Simulation summary

- diamond cubic elemental silicon, Sb–Au defect pair (Sb$_\text{Si}$–Au$_\text{Si}$), charge +1, spin 1/2, about Cs symmetry, nucleus: Au with 3 Si at 2.41 to 2.42 Å and 1 Sb at 2.61 Å, part of the defect, 2.42 Å from the atom with the most spin: HSE06 (remark: transition-metal guests' couplings missed their lab check; the ground state is unsure) ¹⁹⁷Au hyperfine A-tensor eigenvalue closest to zero 4.66 MHz, ¹⁹⁷Au principal hyperfine coupling constant of intermediate magnitude -53.2 MHz, ¹⁹⁷Au principal hyperfine coupling constant of largest magnitude -55.6 MHz, core-polarisation part of the ¹⁹⁷Au Fermi-contact coupling -2.40 MHz